Simulation summary

orthorhombic Mo2CoB2 [Immm] was studied in r²SCAN, where its critical temperature T_c (Coulomb pseudopotential μ* = 0.10) equals 0.57 K and its critical temperature T_c (Coulomb pseudopotential μ* = 0.16) equals 0.00 K.